compound & space group & case & method & remark & result \\
\hline
trizirconium tetranitride & R-3m, No. 166 & - & r2SCAN & - & a-axis lattice constant 3.432 Å; cell parameter along the c axis 25.36 Å \\
FeCo$_{4}$Ni$_{4}$(001) slab & I4/mmm, No. 139 & 6.9-Å-thick slab & PBEsol & - & E$_{vac}$ − E$_{F}$ 4.86 eV \\
LiAuH$_{2}$(11-20) slab & R-3m, No. 166 & 14.1-Å-thick slab & optB86b-vdW & doubtful: the k-points may have missed a band edge, or a crossing of bands & theoretical energy gap 0.97 eV \\
La$_{4}$NS$_{3}$Cl$_{3}$ & P6$_{3}$mc, No. 186 & nitrogen-site silicon, site fraction 1/4 & HSE06 & - & theoretical widest gap in the density of states around E$_{F}$ 1.402 eV; theoretical ε(lowest unoccupied) − ε(highest occupied) 0.475 eV; total magnetization of the cell 1 μ_B; maximum site-projected spin moment 0.215 μ_B \\
α-sodium tetrahydroaluminate(101) slab & - & 9.0-Å-thick slab & LDA & - & electron affinity 1.55 eV \\
Mg$_{3}$RhPt$_{2}$ & P-3m1, No. 164 & neutral platinum antisite on the magnesium site (next to 7 Pt and 1 Rh), 48-atom supercell, referenced to the pure elements & rev-vdW-DF2 & doubtful: it includes the strain energy of another functional's geometry & E$_{form}$ 1.69 eV \\
SrRh$_{2}$SiAs(100) slab & I4mm, No. 107 & 8.2-Å-thick slab & r2SCAN & - & E$_{vac}$ − E$_{F}$ 3.94 eV \\
NaFeGe$_{2}$O$_{6}$ & C2/c, No. 15 & - & MACE-MPA-0 (machine-learned potential) & not the ground state & volume 12.3 Å³/atom \\
PtPdZn$_{4}$ & - & (100)-oriented slab, thickness: approx. 8 Å, indexing: ordered cell & v2-sregTM & - & density of electronic states g(E) within roughly 0.2 eV on either side of the Fermi level 0.306 states/eV per atom \\
FePtNi & - & (100) film, about 8 Å thick (on the ordered crystal's own axes), with Co for the outermost Fe & PBEsol & - & mean nearest-neighbour distance 2.513 Å; vertical height h between the lowest and highest atoms 6.357 Å; nearest-neighbour separation between a substitutional atom and the host film 2.469 Å \\
Ba$_{2}$CaB$_{2}$Se$_{6}$ & C2/m, No. 12 & - & r²SCAN-L & doubtful: it includes the strain energy of another functional's geometry & ΔE$_{f}$ -1.30 eV/atom \\
Li$_{2}$RaGeSe$_{4}$ & I-42m, No. 121 & - & LAK & - & effective mass of electrons 0.42 m_0 \\